Relaxed structures from a DFT study of interstitial H at the P core of the 30° Shockley partial in InP (F-43m)

They can include metastable forms and reference structures, such as a clean host or a free molecule. Learned potentials proposed many of the starting structures, and made any amorphous part.

The defect in the dipole's cell (HIn288P288, charge -1), relaxed in r2SCAN:
577
Lattice="22.3452 -20.4671 0.9988 21.172 20.4671 -0.9253 0 0 16.707" pbc="T T T"
P 13.006 9.79 -0.412
In 15.434 10.632 -0.277
In 29.918 10.687 -0.325
P 17.907 6.399 -0.235
P 25.153 6.381 -0.193
In 20.325 7.235 -0.194
In 27.558 7.236 -0.248
P 20.292 9.789 -0.203
P 27.526 9.793 -0.243
In 22.705 10.637 -0.194
P 15.463 13.194 -0.246
In 17.888 14.043 -0.164
In 25.115 14.051 -0.176
In 25.226 3.824 -0.137
P 22.706 13.192 -0.147
P 17.958 16.6 -0.066
P 25.138 16.601 -0.091
In 20.384 17.467 -0.038
In 27.995 -2.983 0.229
In 13.473 -3.012 0.256
P 32.971 -3.745 0.368
In 11.157 -6.384 0.523
In 32.945 -6.326 0.482
P 8.748 -7.238 0.646
P 11.106 -3.857 0.669
In 6.353 -2.956 0.764
In 35.41 -2.927 0.855
P 10.148 -0.623 0.947
P 6.627 -0.44 1.07
P 42.949 -0.443 1.12
In 4.247 0.408 1.07
In 40.561 0.426 1.181
H 9.337 0.508 1.218
P 35.614 -0.395 1.289
P 4.443 2.969 1.278
In 6.921 3.707 1.403
In 35.924 3.895 1.527
P 6.947 6.302 1.453
P 35.967 6.447 1.565
In 9.363 7.179 1.612
P 11.892 2.938 1.709
P 33.52 3.132 1.695
In 31.148 7.304 1.711
P 31.131 9.849 1.742
In 11.791 10.664 1.66
In 14.303 3.829 1.824
P 14.248 6.387 1.75
P 28.767 6.393 1.833
In 16.671 7.23 1.843
P 16.654 9.788 1.822
P 19.191 2.979 1.94
In 28.83 3.832 1.891
P 21.532 6.378 1.902
In 23.943 7.228 1.896
P 23.909 9.783 1.891
In 19.074 10.634 1.883
In 26.316 10.641 1.851
P 19.088 13.191 1.928
P 26.311 13.194 1.899
In 21.504 14.045 1.948
P 31.263 -0.455 1.978
In 12.281 0.418 1.951
P 26.432 2.97 1.955
In 21.603 3.823 1.961
P 21.557 16.601 2.048
In 23.972 17.468 2.026
P 16.946 -0.421 2.134
P 24.181 -0.445 2.097
In 19.346 0.428 2.107
In 26.579 0.415 2.065
P 21.929 -3.84 2.244
P 19.53 -17.481 2.308
In 21.942 -16.625 2.265
P 22.009 -14.065 2.343
P 19.583 -7.236 2.345
In 21.995 -6.395 2.329
P 29.231 -3.846 2.35
In 17.085 -2.975 2.266
In 24.343 -2.997 2.258
In 33.504 0.665 2.336
In 17.2 -13.188 2.403
In 24.428 -13.22 2.352
P 24.448 -10.659 2.372
P 17.202 -10.634 2.425
In 19.61 -9.792 2.374
In 26.873 -9.826 2.42
P 26.859 -7.263 2.38
In 14.742 -6.378 2.433
P 14.688 -3.824 2.361
In 31.649 -2.953 2.392
In 29.278 -6.405 2.455
P 31.728 -10.706 2.556
In 12.367 -9.777 2.566
P 12.344 -7.227 2.602
P 34.159 -7.225 2.598
In 7.54 -6.396 2.744
In 9.693 -2.616 2.706
In 36.592 -6.4 2.83
P 7.471 -3.856 2.851
P 36.651 -3.841 2.925
In 39.099 -3.008 3.028
P 2.975 -0.442 3.118
In 0.591 0.43 3.166
P 39.362 -0.459 3.25
In 8.158 0.034 3.357
In 36.974 0.376 3.359
P 8.155 2.751 3.477
P 37.095 2.961 3.578
In 10.545 3.69 3.746
P 10.586 6.286 3.72
In 34.771 7.286 3.668
In 32.38 3.994 3.811
P 32.345 6.522 3.801
In 12.994 7.201 3.823
P 13.003 9.779 3.767
In 29.926 10.673 3.843
P 15.523 2.968 3.948
P 17.887 6.37 3.943
In 27.56 7.242 3.923
P 27.526 9.797 3.929
In 15.426 10.633 3.9
P 15.449 13.198 3.931
P 30.038 2.969 3.965
In 17.949 3.811 4.011
In 25.222 3.823 4.035
P 25.156 6.379 3.981
In 20.306 7.216 3.984
P 20.281 9.773 3.973
In 22.695 10.624 3.983
P 22.697 13.18 4.029
In 17.875 14.042 4.018
In 25.106 14.034 4
In 30.123 0.389 4.105
P 22.82 2.968 4.056
P 17.933 16.6 4.125
P 25.116 16.585 4.111
In 20.355 17.468 4.144
P 27.735 -0.456 4.19
P 13.174 -0.429 4.237
P 20.584 -0.44 4.179
In 15.624 0.415 4.172
In 22.977 0.416 4.173
P 18.311 -3.838 4.347
In 20.714 -2.992 4.324
P 23.134 -17.478 4.352
In 18.316 -16.628 4.405
In 25.563 -16.628 4.353
P 25.636 -14.066 4.441
In 20.799 -13.212 4.435
P 23.21 -7.249 4.425
In 18.374 -6.391 4.433
P 25.566 -3.856 4.365
In 13.431 -2.979 4.424
In 27.984 -2.999 4.411
P 18.389 -14.065 4.477
In 28.073 -13.245 4.508
P 20.814 -10.651 4.46
P 28.097 -10.674 4.518
In 15.998 -9.789 4.521
In 23.23 -9.808 4.456
P 15.971 -7.239 4.499
In 25.63 -6.413 4.455
P 32.985 -3.734 4.541
P 13.595 -10.636 4.617
In 30.52 -9.812 4.623
P 30.532 -7.235 4.562
In 11.096 -6.305 4.657
In 32.949 -6.319 4.656
P 11.004 -3.716 4.67
P 8.73 -7.246 4.816
In 6.336 -3.006 4.998
In 35.45 -2.97 5.025
In 33.59 0.658 5.134
P 6.48 -0.464 5.238
In 4.133 0.449 5.231
P 42.879 -0.439 5.307
In 40.489 0.427 5.382
P 4.426 2.994 5.446
P 35.832 -0.471 5.491
In 6.902 3.768 5.481
P 6.933 6.344 5.602
In 35.95 3.901 5.682
P 35.976 6.45 5.741
In 9.361 7.187 5.774
In 11.79 10.666 5.833
P 11.833 2.887 5.907
P 33.563 3.108 5.868
P 14.227 6.353 5.934
In 31.142 7.304 5.909
P 31.128 9.845 5.922
In 14.265 3.786 6.014
In 28.818 3.833 6.032
P 28.76 6.392 6.005
In 16.653 7.21 6.019
P 16.644 9.772 5.995
In 26.31 10.619 6.028
P 19.192 2.972 6.11
P 26.423 2.968 6.127
In 21.604 3.816 6.135
P 21.528 6.371 6.075
In 23.94 7.218 6.069
P 23.901 9.772 6.067
In 19.065 10.621 6.058
P 19.082 13.179 6.101
P 26.294 13.17 6.078
In 21.496 14.038 6.123
P 16.955 -0.439 6.218
P 31.468 -0.384 6.181
In 19.352 0.42 6.233
P 21.536 16.595 6.223
In 23.939 17.473 6.205
P 24.156 -0.452 6.282
In 26.544 0.413 6.263
In 21.921 -16.619 6.441
P 21.927 -3.845 6.426
In 17.085 -2.991 6.418
In 24.339 -3.003 6.438
P 19.508 -17.48 6.486
P 22.001 -14.059 6.52
In 24.42 -13.21 6.524
P 24.447 -10.65 6.548
P 19.583 -7.239 6.525
In 21.995 -6.399 6.509
P 14.691 -3.853 6.482
P 29.257 -3.823 6.523
In 12.047 0.385 6.459
In 17.207 -13.187 6.577
P 17.203 -10.633 6.604
In 19.612 -9.794 6.552
In 26.874 -9.815 6.595
P 26.867 -7.251 6.555
In 14.748 -6.406 6.583
In 29.29 -6.387 6.629
In 31.678 -2.909 6.567
P 31.727 -10.7 6.73
In 12.371 -9.805 6.701
P 12.346 -7.257 6.681
P 34.156 -7.224 6.774
In 7.524 -6.451 6.929
In 9.919 -3.096 6.917
In 36.588 -6.404 7.019
P 7.52 -3.915 7.039
P 36.636 -3.846 7.133
In 39.074 -2.992 7.218
P 2.911 -0.434 7.287
In 0.542 0.44 7.335
In 7.601 0.416 7.339
P 39.298 -0.439 7.472
In 36.909 0.459 7.613
P 8.076 2.939 7.628
P 9.892 -0.627 7.74
P 37.092 3.016 7.77
In 34.762 7.284 7.843
In 10.548 3.725 7.932
P 10.571 6.31 7.898
P 13.001 9.783 7.942
In 32.365 3.907 7.959
P 32.353 6.46 7.969
In 12.99 7.207 7.999
In 29.911 10.641 8.026
P 15.559 2.972 8.118
P 30 3 8.131
P 17.897 6.384 8.117
In 27.553 7.218 8.104
P 20.283 9.78 8.149
P 27.515 9.772 8.108
In 15.429 10.626 8.076
P 15.457 13.188 8.108
In 30.179 0.452 8.211
P 22.819 2.963 8.233
In 17.971 3.831 8.182
In 25.224 3.816 8.214
P 25.147 6.371 8.159
In 20.316 7.224 8.159
In 22.698 10.627 8.158
P 22.694 13.182 8.205
In 17.88 14.039 8.191
In 25.101 14.034 8.175
P 20.547 -0.438 8.349
P 27.787 -0.44 8.336
In 15.844 0.433 8.324
P 17.941 16.596 8.293
P 25.118 16.587 8.27
In 20.36 17.466 8.327
P 13.504 -0.492 8.374
In 22.948 0.409 8.354
P 23.121 -17.471 8.524
In 25.549 -16.61 8.525
P 18.295 -3.837 8.519
P 25.577 -3.847 8.54
In 20.702 -2.991 8.498
In 18.324 -16.615 8.591
P 25.627 -14.054 8.617
In 20.8 -13.206 8.616
P 20.817 -10.647 8.639
In 23.233 -9.804 8.635
P 23.215 -7.246 8.603
In 18.364 -6.393 8.609
In 25.636 -6.406 8.631
In 13.539 -3.044 8.604
In 27.995 -2.985 8.58
P 18.39 -14.054 8.659
In 28.064 -13.24 8.678
P 28.093 -10.67 8.694
In 15.986 -9.796 8.698
P 15.957 -7.241 8.674
P 30.527 -7.234 8.74
P 32.971 -3.742 8.721
P 13.575 -10.629 8.793
In 30.517 -9.81 8.798
In 11.175 -6.565 8.834
In 32.945 -6.323 8.834
P 11.219 -4.051 8.846
P 8.738 -7.289 8.993
In 6.34 -3.019 9.131
In 35.41 -2.924 9.209
P 6.363 -0.463 9.351
In 4.035 0.467 9.405
P 42.907 -0.443 9.503
In 40.528 0.43 9.549
P 35.618 -0.392 9.646
P 4.4 3.003 9.625
In 6.859 3.823 9.697
P 6.921 6.382 9.793
In 35.923 3.898 9.884
P 35.964 6.452 9.925
P 9.971 -0.635 9.989
P 11.903 2.925 10.047
In 9.36 7.202 9.96
In 11.792 10.672 10.011
P 33.519 3.133 10.051
P 14.249 6.384 10.104
In 31.147 7.289 10.065
P 31.132 9.832 10.097
In 14.313 3.826 10.177
In 28.829 3.825 10.244
P 28.764 6.385 10.187
In 16.673 7.229 10.197
In 23.943 7.225 10.248
P 16.654 9.787 10.175
P 23.907 9.78 10.243
In 19.075 10.633 10.237
In 26.316 10.629 10.203
P 26.308 13.183 10.246
P 31.264 -0.452 10.333
P 19.198 2.977 10.287
P 26.431 2.966 10.308
In 21.608 3.823 10.311
P 21.532 6.378 10.253
P 19.087 13.191 10.281
In 21.503 14.044 10.304
P 24.182 -0.448 10.443
In 12.261 0.408 10.389
In 19.371 0.426 10.441
In 26.58 0.411 10.415
P 21.554 16.601 10.403
In 23.967 17.467 10.383
P 16.981 -0.435 10.453
In 21.925 -16.615 10.624
P 21.926 -3.842 10.596
In 17.111 -2.988 10.615
In 24.341 -3.001 10.611
P 19.516 -17.477 10.666
P 22.002 -14.057 10.701
In 24.42 -13.211 10.711
P 24.444 -10.652 10.73
In 19.609 -9.794 10.729
P 26.857 -7.257 10.735
P 19.58 -7.238 10.699
In 21.994 -6.398 10.683
P 14.723 -3.86 10.709
P 29.23 -3.843 10.704
In 31.648 -2.951 10.746
In 33.506 0.666 10.694
In 17.199 -13.188 10.759
P 17.198 -10.634 10.781
In 26.869 -9.819 10.774
In 14.76 -6.413 10.778
In 29.278 -6.402 10.809
In 9.964 -3.104 10.832
P 31.726 -10.688 10.909
In 12.381 -9.831 10.919
P 12.369 -7.288 10.944
P 34.159 -7.219 10.951
In 7.54 -6.438 11.092
In 36.592 -6.398 11.184
P 7.563 -3.89 11.163
In 7.831 0.424 11.23
P 36.647 -3.838 11.281
In 39.092 -3.006 11.389
P 2.931 -0.442 11.499
In 0.553 0.437 11.547
P 39.356 -0.458 11.626
In 36.969 0.379 11.724
P 8.149 2.928 11.767
P 37.092 2.965 11.937
In 34.77 7.291 12.034
In 10.613 3.733 12.081
P 10.591 6.317 12.067
P 13.008 9.793 12.118
In 32.379 3.995 12.168
P 32.344 6.524 12.161
In 13.006 7.219 12.174
In 29.927 10.664 12.198
P 15.556 2.98 12.295
P 30.037 2.97 12.321
P 17.901 6.383 12.296
P 25.157 6.38 12.334
In 20.319 7.228 12.336
In 27.561 7.24 12.277
P 20.292 9.785 12.326
P 27.526 9.795 12.283
In 15.433 10.642 12.253
In 22.707 10.636 12.336
P 15.454 13.205 12.284
In 25.126 14.051 12.35
P 22.824 2.97 12.408
In 17.976 3.827 12.362
In 25.225 3.824 12.388
P 22.715 13.194 12.379
In 17.88 14.046 12.373
P 25.185 16.609 12.438
P 13.343 -0.461 12.542
P 27.732 -0.455 12.544
P 20.599 -0.438 12.522
In 15.742 0.432 12.506
In 22.989 0.417 12.522
In 30.121 0.389 12.46
P 17.939 16.603 12.48
In 20.362 17.469 12.502
P 23.124 -17.473 12.708
In 25.55 -16.617 12.722
P 25.563 -3.855 12.721
P 18.315 -3.838 12.71
In 20.718 -2.991 12.68
In 18.313 -16.624 12.766
P 18.387 -14.06 12.837
P 25.629 -14.059 12.803
In 20.797 -13.209 12.797
P 20.812 -10.648 12.818
In 23.229 -9.806 12.817
P 23.207 -7.247 12.783
In 18.374 -6.392 12.791
In 25.63 -6.413 12.814
In 13.499 -3.014 12.783
In 27.981 -2.998 12.766
In 28.059 -13.224 12.877
P 28.093 -10.659 12.877
In 15.996 -9.792 12.881
P 15.97 -7.241 12.864
P 30.531 -7.229 12.917
P 32.983 -3.731 12.896
P 13.59 -10.63 13
In 30.52 -9.804 12.98
In 11.135 -6.393 13.008
In 32.949 -6.315 13.01
P 11.096 -3.824 13.001
P 8.739 -7.255 13.171
In 6.431 -3.006 13.292
In 35.447 -2.968 13.381
P 6.673 -0.446 13.381
In 4.252 0.421 13.526
In 33.585 0.66 13.492
P 42.892 -0.441 13.698
In 40.5 0.429 13.755
P 4.449 2.976 13.788
P 35.826 -0.47 13.852
In 6.901 3.79 13.865
In 35.948 3.905 14.041
P 6.941 6.358 13.957
P 35.975 6.454 14.105
In 9.371 7.195 14.135
P 11.899 2.941 14.233
P 33.562 3.11 14.225
In 11.794 10.672 14.188
P 14.252 6.389 14.283
In 31.142 7.316 14.267
P 16.658 9.793 14.348
P 31.128 9.86 14.284
In 14.318 3.832 14.359
In 28.818 3.839 14.388
P 21.537 6.382 14.43
P 28.762 6.399 14.361
In 16.676 7.235 14.371
In 23.948 7.228 14.423
P 23.91 9.782 14.421
In 19.08 10.636 14.412
In 26.318 10.631 14.383
P 26.304 13.183 14.43
P 31.464 -0.383 14.536
P 19.206 2.982 14.466
P 26.423 2.972 14.483
In 21.615 3.827 14.489
P 19.099 13.193 14.453
In 21.515 14.05 14.475
In 23.989 17.481 14.538
P 17.015 -0.43 14.571
P 24.153 -0.448 14.641
In 19.398 0.43 14.588
In 26.542 0.416 14.619
P 21.575 16.607 14.565
In 12.249 0.437 14.65
P 19.514 -17.478 14.843
In 21.928 -16.621 14.807
P 21.925 -3.839 14.785
In 17.093 -2.981 14.786
In 24.338 -2.999 14.794
P 22.004 -14.061 14.88
In 17.206 -13.182 14.937
In 24.424 -13.213 14.895
P 24.449 -10.653 14.908
In 19.61 -9.79 14.911
P 26.868 -7.254 14.915
P 19.58 -7.234 14.886
In 14.748 -6.396 14.949
In 21.992 -6.395 14.866
P 14.699 -3.845 14.875
P 29.256 -3.822 14.878
In 31.676 -2.909 14.923
P 17.201 -10.628 14.967
In 26.876 -9.819 14.964
In 29.289 -6.387 14.987
P 31.73 -10.694 15.085
In 12.365 -9.77 15.086
P 12.338 -7.216 15.099
P 34.158 -7.22 15.127
In 9.98 -3.16 15.221
In 7.53 -6.427 15.281
In 36.591 -6.401 15.373
P 7.546 -3.887 15.378
P 36.64 -3.844 15.486
P 10.046 -0.599 15.454
In 39.079 -2.992 15.573
P 3.058 -0.432 15.629
In 7.671 0.396 15.598
In 0.654 0.428 15.683
P 39.298 -0.44 15.832
In 36.91 0.458 15.969
P 8.117 2.92 15.968
P 37.096 3.014 16.124
P 10.584 6.307 16.248
In 34.759 7.299 16.203
In 10.587 3.718 16.27
In 32.364 3.914 16.314
P 32.353 6.468 16.325
In 12.998 7.216 16.351
P 15.573 2.992 16.475
P 30 3.004 16.486
In 17.982 3.847 16.537
In 30.177 0.456 16.566
P 22.821 2.97 16.591
P 13.578 -0.456 16.669
P 20.546 -0.43 16.725
P 27.785 -0.437 16.691
In 22.949 0.415 16.718
In 15.902 0.454 16.668
P 23.153 -17.479 16.876
In 18.328 -16.616 16.947
In 25.587 -16.64 16.893
P 18.294 -3.828 16.888
P 25.577 -3.845 16.895
In 20.701 -2.983 16.859
P 18.393 -14.055 17.014
P 25.644 -14.078 16.973
In 20.802 -13.207 16.973
P 20.819 -10.647 16.993
In 23.234 -9.803 16.991
P 15.951 -7.226 17.043
P 23.216 -7.244 16.957
In 18.359 -6.384 16.969
In 25.636 -6.404 16.987
In 28.085 -13.271 17.062
P 28.1 -10.693 17.057
In 15.984 -9.781 17.059
P 30.528 -7.24 17.094
P 13.572 -10.611 17.164
In 30.519 -9.817 17.157
